Simulation summary

According to vdW-DF-cx, the (110) facet of rocksalt YBi (space group No. 225) (6.6 Å film) has a surface formation energy of 1.3 J m⁻².
At the PET-OMat-S+D3(BJ) (machine-learned potential) level, the (11$\bar{2}$0) facet of rhombohedral InGaSbAs (space group No. 160) (4.3 Å film) shows a surface formation energy of 0.6 J m⁻².
According to revPBE, the (010) facet of monoclinic ZrO$_2$ (space group No. 14) (5.2 Å film) (remark: doubtful: it includes the strain energy of another functional's geometry) has a surface formation energy of 2.2 J m⁻². Experimentally, ZrO2 (monoclinic, P21/c) has a mean surface energy of 3.4 J/m² (surface enthalpy, anhydrous surface, averaged over facets, calorimetry on nanoparticles).
According to DFT (PBEsol), the (11$\bar{2}$0) facet of merenskyite (PdTe$_2$) (6.1 Å film) has a surface formation energy of 0.7 J m⁻².
According to PET-MAD-S 1.6 (machine-learned potential), the (010) facet of monoclinic AlGa$_3$N$_4$ (space group No. 8) (4.8 Å film) has a surface formation energy of 2.1 J m⁻².
According to DFT (PBEsol), the (100) facet of tetragonal GdNiSi (space group No. 129) (8.0 Å film) has a surface formation energy of 1.5 J m⁻².
At the MACE-MPA-0 (machine-learned potential) level, the (010) facet of orthorhombic Nb$_2$AsP (space group No. 44) (6.9 Å film) shows a surface formation energy of 2.1 J m⁻².
According to r2SCAN meta-GGA, the (11$\bar{2}$0) facet of trigonal WMo$_2$CrN$_4$ (space group No. 164) (4.2 Å film) (remark: doubtful: it includes the strain energy of another functional's geometry) has a surface formation energy of 2.6 J m⁻².